DFT results

RPBE//rev-vdW-DF2 run on HCN–NiSi(010) adsorption system (nickel/silicon surface termination, Miller indices in the b < a < c setting) (remark: the same calculation in rev-vdW-DF2 missed its lab check) finished: adsorbate binding energy (negative = attractive) = -1.19 eV, formation energy relative to CH4(g), NH3(g) and H2(g) = 2.01 eV
DD-PBE0 on HSE06 geometries run on Si, substitutional Cu (Cu_Si), charge -2, spin 1/2, about Cs symmetry, nucleus: Si with 4 Si at 2.36 to 2.37 Å, 3.94 Å from the atom with the most spin, mean of 2 alike (remark: the isotropic part lacks core polarization) finished: ²⁹Si isotropic hf coupling (A_xx + A_yy + A_zz)/3 = -20.3 MHz, silicon-29 dipolar hyperfine coupling constant (A∥ − A_iso)/2 = -3.49 MHz
RPBE//rev-vdW-DF2 run on the reaction TiF4(g) + 4 SiH2I2(g) → TiSi2(s) + 2 SiF2(g) + 4 H2(g) + 4 I2(g) (remark: this method missed its lab check, putting depositions too far uphill) finished: reaction energy (electronic) = 7.55 eV, reaction free energy at 200 °C with each gas at 1 bar = 4.59 eV, reaction free energy at 300 °C with each gas at 1 bar = 4.04 eV, reaction free energy at 400 °C with each gas at 1 bar = 3.48 eV
PBE0-D3(BJ) run on gas-phase reaction PH2Et → PH2 + Et finished: P-C internuclear distance to the outgoing ligand in the undissociated reactant = 1.852 angstrom, Wiberg-Mayer bond order to the leaving group (total) = 1.00, compliance-based force constant of the bond that breaks = 273 N/m, Bader charge of the leaving ligand in the reactant = -0.44 e, unrelaxed electronic dissociation energy = 337 kJ mol⁻¹
HSE06 on r2SCAN geometries run on amorphous In-Ga-O with In:Ga = 1:1, O atom (bonded to 2 In and 2 Ga; 2.69 Å from the defect) at an O vacancy (charge 0; the missing O was bonded to 1 In and 3 Ga; nearest metals In at 1.5 Å, Ga at 1.6 Å, Ga at 2.7 Å, Ga at 2.7 Å and Ga at 3.1 Å) (remark: such values missed their lab check; a learned potential made the glass; includes a lasting rearrangement of the glass) finished: ¹⁷O QCC (C_Q) = -3.20 MHz
r2SCAN+rVV10 run on vacuum-separated HfO2 (100) slab containing 12 cation planes and constructed from the tetragonal structure (space group P42/nmc), indexed on a 3.6 × 3.6 × 5.2 Å cell, bare (remark: not checked against measurements; it may have no barrier to the lower form; only metastable) finished: mean bond length in cation plane 1 from the higher-E_vac surface = 2.127 angstrom, mean bond length in cation plane 2 from the higher-E_vac surface = 2.124 angstrom, mean bond length in cation plane 3 from the higher-E_vac surface = 2.164 angstrom, mean bond length in cation plane 4 from the higher-E_vac surface = 2.141 angstrom, mean bond length in cation plane 5 from the higher-E_vac surface = 2.150 angstrom, mean bond length in cation plane 6 from the higher-E_vac surface = 2.139 angstrom
rev-vdW-DF2//r2SCAN+rVV10 run on bare TiN(100) surface, reaction Mo(MeCp)(CO)2(NO) → O* + C8H7MoNO2* (Mo(MeCp)(CO)2(NO) = dicarbonyl(methylcyclopentadienyl)(nitrosyl)molybdenum) at a full inhibitor layer of acetic acid (bound by AcOH → C2H3O2* + ½ H2; 5.6 per nm²), less one molecule per cell,, 1.78 nm² cell (remark: not checked against measurements; its electronic state is in doubt) finished: ΔE‡ (from the adsorbed state) = 0.63 eV, reaction energy before product desorption, relative to the separated reactants = -1.95 eV
harmonic transition-state theory on RPBE//rev-vdW-DF2 run on CH3CH2CH3(a) → CH3CH2CH2(a) + H(a) on the Ir(211) facet finished: log₁₀(k_−1/s⁻¹), reverse step, per site with θ = 1 for each reacting adsorbate, T = 300 °C = 4.3, reactive sticking coefficient at 300 °C (log10) = -8.0
HISS run on 4H-SiC [P6_3mc], Si self-interstitial (Si_i), net spin 1 μB at charge +1 and 0 μB at charge 0 (remark: a lower state was found; one charge is never the lowest (negative U)) finished: configuration-coordinate difference ΔQ between the q = +1 and q = 0 equilibrium geometries = 0.89 amu^½ Å, largest shift in atomic position between the relaxed +1 and 0 charge states = 0.07 angstrom
HSE06 (partly with r2SCAN force constants) + T-matrix and Boltzmann transport run on BN [F-43m], H on N's site, charge +1, 1 unpaired electron, no free-carrier scattering, 1e20 defects/cm³ (remark: the same calculation in r2SCAN missed its lab check on dopants that give free carriers; leaves out scattering by the defect's spin or reorientation; from a small supercell, whose images affect the defect strongly) finished: κ_lat at 300 K with the defects modeled as pure mass disorder = 790 W/mK
rev-vdW-DF2//r2SCAN+rVV10 run on amorphous WO3 with 4.1 OH/nm² (model of the native oxide on W), MoO2Cl2 adsorbed on a full inhibitor layer of acetic acid (bound by AcOH + OH* → C2H3O2* + H2O; 3.4 per nm²), less one molecule per cell,, 1.46 nm² cell (remark: not checked against measurements; one patch of a glass that a learned potential made) finished: E_ads of the molecule (negative = bound) = -0.65 eV
r2SCAN+rVV10 run on clean ruthenium (0001) surface, reaction HfCl4 → HfCl3* + Cl* at a full inhibitor layer of butanethiol (bound by BuSH → C4H9S* + ½ H2; 5.7 per nm²), 1.57 nm² cell (remark: not checked against measurements; the inhibitors move aside, over an unknown barrier) finished: reaction energy before product desorption, relative to the separated reactants = 0.80 eV
r2SCAN+rVV10 run on La/P co-substituted Pca2₁ Hf0.5Zr0.5O2 (La on 6.25% of cation sites, P on 6.25% of cation sites), stress-free, one quasi-random Hf14Zr14La2P2O64 cell, single domain, axis 1 the long one and 3 along the polarization as counted from fluorite (remark: the polar phase is strongly distorted; a more distorted form of the stress-free polar phase is lower; functionals disagree widely) finished: e33^clamped-ion = 0.44 C/m², internal-strain contribution to the piezoelectric constant e33 = -2.23 C/m²
PBE0-D3(BJ)//ωB97X-D3(BJ) run on gas-phase bond fission of GaO(OH) yielding Ga(OH) + O (remark: not checked against measurements) finished: BDE at 0 K = 3.09 eV
r2SCAN+rVV10//rev-vdW-DF2 run on reaction Co(CH2CHCH2)* + H* → Co* + CH3CHCH2* on Al/Co-terminated CoAl(110) (remark: this method puts whole depositions too far uphill; the energy of spin polarization is rev-vdW-DF2's; the program warned about an electronic state; the slab's lower magnetic state isn't used) finished: reaction energy relative to isolated adsorbed species, without coadsorbate interactions = 0.35 eV
r2SCAN+rVV10 run on AlMe2Cl adsorbed on β-Si3N4(0001) with 6.0 NH2 and 6.0 NH per nm², coverage 0.67 per nm², intact finished: min. d(Al–N), adsorbate Al to surface N = 1.99 angstrom, closest H···Cl hydrogen-bonding contact, surface N-H as donor = 2.42 angstrom, maximum change in Al–Cl bond length upon adsorption = 0.082 angstrom, maximum change in Al–C bond length upon adsorption = 0.030 angstrom
transition-state theory on rev-vdW-DF2 on r2SCAN+rVV10 geometries run on OSG (SiCOH) with a Si-CH2-Si to Si-O-Si ratio of 1:3 (Si32C16O48H32 cell), one triplet O2 molecule (remark: not checked against measurements; the glass is a bond-switching model; the search can miss sites where the gas takes an electron or reacts; uncertain by an order of magnitude or more; a real film may be far more permeable) finished: decadic logarithm of the gas permeability coefficient in mol/(m s Pa), low-concentration limit, 25 °C, median of 5 model cells = -24.8, decadic logarithm of the gas permeability coefficient in mol/(m s Pa), low-concentration limit, 200 °C, median of 5 model cells = -21.0, decadic logarithm of the gas permeability coefficient in mol/(m s Pa), low-concentration limit, 400 °C, median of 5 model cells = -19.0
RPBE on rescaled r2SCAN geometries (VASP) run on Ag [Fm-3m], Pb_Ag at the (111) intrinsic stacking fault (remark: not checked against measurements) finished: segregation energy at the site closest to the fault plane (negative = bound) = -0.021 eV
HSE06 run on SiO2/GaN stack with interfaces on the polar GaN faces, O atom (bonded to 1 H at 0.98 Å, 1 Si at 1.68 Å and 1 Ga at 1.92 Å; bonded to the added H; 2.9 Å into the amorphous SiO2 from the interface at the N face (000-1) of GaN) at interstitial H (charge +1; 3.6 Å into the amorphous SiO2 from the interface at the N face (000-1) of GaN) in a stack (remark: one small model of the interface) finished: ground-state IAO charge of O = -0.73 e
HSE06 run on wurtzite Ga0.75Sc0.25N doped with 12.5% Gd on the cation sites, stress-free, one quasi-random Ga30Sc12Gd6N48 cell, single domain (remark: the same calculation in r2SCAN+rVV10 missed its lab check) finished: piezoelectric strain coefficient d33 = 17.4 pm/V, piezoelectric strain coefficient d31 = -6.7 pm/V, piezoelectric strain coefficient d15 = -3.1 pm/V, d33,f with in-plane substrate clamping, along c = 9.69 pm/V
LDA run on In-Y co-doped wurtzite AlN with 8.33% In and 8.33% Y on the cation sites, stress-free, one quasi-random Al40In4Y4N48 cell, single domain (remark: not checked against measurements) finished: piezoelectric stress coefficient e33 = 1.67 C/m², piezoelectric stress coefficient e31 = -0.68 C/m², piezoelectric stress coefficient e15 = -0.41 C/m², e31,f = -1.30 C/m²
LAK on r2SCAN geometries run on InGaZnO4 in the amorphous phase, O atom (bonded to 1 In and 2 Ga; 3.11 Å from the defect) (the higher in coupling of 2 such) at an O vacancy holding one H (charge -1; as H on metal; the missing O was bonded to 3 In and 1 Zn; nearest metals Zn at 1.6 Å, In at 1.9 Å, In at 2.4 Å, In at 2.4 Å and Ga at 3.5 Å) (remark: such values missed their lab check; a learned potential made the glass; metals trap two of the electrons, and in HSE06 such forms are almost never as stable as charge +1) finished: ¹⁷O QCC (C_Q) = 4.75 MHz
PBEsol run on SrTiO3–CaTiO3 perovskite superlattice with (111) orientation, 1 and 3 cation planes in turn, stress-free, space group P21, pseudocubic axes a ≤ b ≤ c (remark: not checked against measurements; functionals disagree on how polar it is; the cell is polar, so this may be a frozen ferroelectric's response; omits the quantum motion that keeps real SrTiO3 non-polar) finished: formal-charge ionic polarization = 7.6 μC/cm2
DD-PBE0 on HSE06 geometries run on ordered Hf0.5Zr0.5O2 [Pc], vacancy–C complex (V_O–C_O), polar orthorhombic phase, Hf and Zr in alternate (001) planes, charge +1, spin 1/2, on the O site with 2 Hf and 2 Zr at a mean 2.19 Å and the O site with 2 Hf and 2 Zr at a mean 2.19 Å, about C1 symmetry, nucleus: C with 2 Hf at 2.15 to 2.19 Å and 2 Zr at 2.32 to 2.45 Å, part of the defect and with the most spin (remark: this charge is never the stable one) finished: isotropic HFCC for ¹³C = 36.1 MHz, dipolar ¹³C hyperfine coupling constant T (A∥ = a_iso + 2T) = 56.9 MHz, N↑ − N↓ in the atom's Voronoi cell = 0.682 electrons
RPBE//rev-vdW-DF2 run on reaction Rh(C2H4)2(acac)* → Rh(CH3C(O)CHC(CH2)O)(C2H4)2* + H* on Rh(111) precovered with 23.5 B per nm², 1.57 nm² cell, acac: acetylacetonate (remark: the layer has a lower arrangement that the search missed; the search may have missed a lower arrangement of the layer; it binds differently on the clean surface; the clean surface's cell may differ in width) finished: coverage-induced shift of the transition-state energy from its clean-surface value, both relative to the gas phase = 0.27 eV
ωB97M(2)//PBE0-D3(BJ) run on gas-phase reaction Nb(NtBu)(NEt2)3 + H2O → Nb(NtBu)(NEt2)2(OH) + HNEt2 (remark: not checked against measurements; the reactants first form a complex; the barrier from the reactants' complex may be much higher) finished: Δ‡H (one step, 298 K, from separated reactants) = -8.7 kJ mol⁻¹
transition-state theory on r2SCAN+rVV10 run on F-terminated α-Al2O3(0001) (15.3 F/nm²), ligand transfer F* + SiCl4 → Cl* + SiFCl3, which hands Cl to a top Al atom (originally bonded to 3 O and 3 F), 1.37 nm² cell (remark: this method missed its lab check on barriers; a higher saddle may lie on the way; a surface atom is also pulled from its site) finished: log10(rate/s⁻¹) per free site, from the gas at 1 Torr and 150 °C = -33.3, log10(rate/s⁻¹) per free site, from the gas at 1 Torr and 250 °C = -26.6, log10(rate/s⁻¹) per free site, from the gas at 1 Torr and 350 °C = -22.0, log10 of the unimolecular rate constant in s⁻¹ at 150 °C, adsorbed state to transition state = -25.6, log10 of the unimolecular rate constant in s⁻¹ at 250 °C, adsorbed state to transition state = -18.3, log10 of the unimolecular rate constant in s⁻¹ at 350 °C, adsorbed state to transition state = -13.4
one-shot HSE06 on r2SCAN+rVV10 orbitals and geometries run on isolated slab with 6 metal-atom layers built from bulk ferroelectric Pca21 Hf0.5Zr0.5O2 in the (001) orientation, polar axis c, Hf and Zr in alternate planes, 1×2 cell, with 2 × (OH⁻ added on the positive face and H⁺ added on the negative face), doped with 2 Gd for Hf and 1 O vacancy per 53 Å² cell, dopants in the outermost cation layer at the polarization's negative face (remark: the same calculation in r2SCAN+rVV10 missed its lab check; the doped film is only metastable with the dopants in the middle) finished: E_seg relative to the slab center (negative favors segregation) = -0.466 eV per Gd
a collision-limit estimate on r2SCAN-D4//PBE0-D3(BJ) with Lindemann falloff run on the gas-phase reaction CH3CH(CH3)CH(CH3)CH3 → CH3CH(CH3)CHCH3 + CH3 (remark: not checked against measurements) finished: decadic logarithm of the maximum rate coefficient in s⁻¹ at 300 °C in 100 Pa of N2 = -9.3
HSE06 run on O interstitial in amorphous In-Ga-Zn-O (In:Ga:Zn = 3:1:1), at a site where it rests at charge 0 as a peroxide ion, with O bonded to Ga at 2.08 Å, In at 2.11 Å, and O bonded to In at 2.18 Å, In at 2.24 Å, In at 2.43 Å (remark: a learned potential made the glass; not checked against measurements, and a related check on crystals missed; a single hole may be bound too weakly; one site in one model; a lower form of another sort isn't counted) finished: (0/−1) charge transition level below the CBM = 0.69 eV, (−1/−2) charge transition level below the CBM = 1.18 eV, (0/−1) charge transition level above the VBM = 1.64 eV, (−1/−2) charge transition level above the VBM = 1.14 eV
ωB97X-D3(BJ) run on gaseous [(InBr3)2]⁻, doublet, anion of: indium tribromide dimer finished: lowest In Hirshfeld atomic charge = 0.27 e, most positive stockholder (Hirshfeld) charge of any In atom = 0.41 e, lowest Br Hirshfeld atomic charge = -0.36 e, most positive stockholder (Hirshfeld) charge of any Br atom = -0.17 e, minimum In atomic spin population (Hirshfeld) = 0.01, maximum Hirshfeld spin population on a single In atom = 0.57
PBEsol run on tetragonal (P42/nmc) ZrO2 with La on 6.25% of the cation sites, Gd on 6.25% of the cation sites and compensating vacancies on 3.12% of the O sites, stress-free, one quasi-random Zr28La2Gd2O62 cell (remark: the same calculation in r2SCAN+rVV10 missed its lab check; the polar phase is strongly distorted) finished: ΔE relative to the polar Pca2_1 phase = -33.0 meV per formula unit